DFT results

compound; symmetry; case; functional; remark; result
Pd-Cu-Sn compound Pd2CuSn; P4/mmm; at 4 GPa; DFT-r2SCAN; -; "electronic density of states near the Fermi level (within about 0.2 eV) 0.380 states/eV per atom; mean magnitude of the group velocity on the Fermi surface 7.228 10⁵ m/s"
Co3Si (cobalt silicide); P63/mmc; +3% uniaxial strain along [0001], other dimensions held; AM05; -; electronic density of states near the Fermi level (within about 0.2 eV) 1.224 states/eV per atom
Fe9Ge; C2/m; +2.4% uniaxial strain along [001]; DFT-r2SCAN; -; "electronic density of states near the Fermi level (within about 0.2 eV) 0.406 states/eV per atom; spin polarization ratio near the Fermi energy -13.21 %; maximum site-projected spin moment 2.601 μB"
Mg3Cu4Sn; I4/mmm; on the lattice of Mg3Cu4Al; DFT (LDA); -; electronic density of states near the Fermi level (within about 0.2 eV) 0.232 states/eV per atom
L12 TiRh3; -; -; DFT-HSE06; -; "electronic density of states near the Fermi level (within about 0.2 eV) 0.546 states/eV per atom; mean magnitude of the group velocity on the Fermi surface 6.196 10⁵ m/s"
AlNiO3 (aluminum nickel oxide); R3c; on the lattice of TiNiO3; DFT (LDA); -; "electronic density of states near the Fermi level (within about 0.2 eV) 0.370 states/eV per atom; spin polarization ratio near the Fermi energy 41.18 %; maximum site-projected spin moment 0.683 μB"
AlAg3; Pm-3m; -; DFT-r2SCAN; -; "electronic density of states near the Fermi level (within about 0.2 eV) 0.280 states/eV per atom; mean magnitude of the group velocity on the Fermi surface 12.62 10⁵ m/s; Hill shear modulus 30.30 GPa; Young's modulus (Voigt–Reuss–Hill average) 83.28 GPa; C11 125.9 GPa; C12 102.6 GPa"
Y2OsPt3Si4 (yttrium osmium platinum silicide); P-4m2; -; vdW-DF; -; electronic density of states near the Fermi level (within about 0.2 eV) 0.316 states/eV per atom
In3As2Sb; P-3m1; -; DFT-PBEsol; -; electronic density of states near the Fermi level (within about 0.2 eV) 0.478 states/eV per atom
Sc-Au-Ag-Cd compound Sc4AuAg2Cd; R-3m; -; BEEF-vdW; -; electronic density of states near the Fermi level (within about 0.2 eV) 1.005 states/eV per atom
Ru2BiO6; P-31m; +2% biaxial strain in the (0001) plane; DFT-PBEsol; doubtful: the average over energy may be far from the value at the Fermi level itself, and can even change the other way; electronic density of states near the Fermi level (within about 0.2 eV) 0.751 states/eV per atom
Pt-Ir-Ni compound PtIrNi; P3m1; -; DFT-HSE06; -; "electronic density of states near the Fermi level (within about 0.2 eV) 0.473 states/eV per atom; spin polarization ratio near the Fermi energy -33.21 %; maximum site-projected spin moment 1.401 μB"
W3Mo5; Imm2; -; DFT-r2SCAN; -; electronic density of states near the Fermi level (within about 0.2 eV) 0.489 states/eV per atom
Hf6 N1 O1; R-3; -; DFT-r2SCAN; -; electronic density of states near the Fermi level (within about 0.2 eV) 0.407 states/eV per atom
SnTiSe4 (tin titanium selenide); C2/m; -; SCAN+rVV10; -; electronic density of states near the Fermi level (within about 0.2 eV) 0.291 states/eV per atom
Sn3C2; I-4m2; -; DFT-r2SCAN; doubtful; electronic density of states near the Fermi level (within about 0.2 eV) 0.339 states/eV per atom
PdPt2Si4; R-3m; -; LAK; -; electronic density of states near the Fermi level (within about 0.2 eV) 0.294 states/eV per atom
tetragonal YC2; -; -1% uniaxial strain along [110]; DFT (LDA); -; "electronic density of states near the Fermi level (within about 0.2 eV) 0.238 states/eV per atom; mean magnitude of the group velocity on the Fermi surface 9.912 10⁵ m/s; E(ε) − E(0) 1.039 meV/atom; uniaxial stress (tension positive) -2.565 GPa"
C1 Si4 Sn3; Pmm2; -; DFT-HSE06; -; electronic density of states near the Fermi level (within about 0.2 eV) 0.049 states/eV per atom
ScFeC2; P4/nmm; -; DFT-PBEsol; -; "electronic density of states near the Fermi level (within about 0.2 eV) 0.469 states/eV per atom; spin polarization ratio near the Fermi energy -37.40 %; Hill shear modulus 96.88 GPa; Young's modulus (Voigt–Reuss–Hill average) 252.1 GPa; C11 336.1 GPa; C12 158.6 GPa"
SrCuO2 (strontium copper oxide); Cmcm; -3.6% uniaxial strain along [001]; rMS-RPBEl; -; electronic density of states near the Fermi level (within about 0.2 eV) 0.173 states/eV per atom
MoCo3Si4 (molybdenum cobalt silicide); R3; +1% biaxial strain in the (0001) plane; DFT-PBEsol; -; "electronic density of states near the Fermi level (within about 0.2 eV) 0.769 states/eV per atom; E(ε) − E(0) 2.380 meV/atom; avg. in-plane stress (+ = tension) 3.187 GPa"
C3 Mo2 N1 Zr2; R-3m; -; TPSS; -; electronic density of states near the Fermi level (within about 0.2 eV) 0.395 states/eV per atom
C4 O1 V4 W1; R-3m; -; DFT-PBEsol; -; "electronic density of states near the Fermi level (within about 0.2 eV) 0.640 states/eV per atom; Hill shear modulus 137.1 GPa; Young's modulus (Voigt–Reuss–Hill average) 357.8 GPa; C11 526.9 GPa; C12 182.1 GPa; C13 217.7 GPa"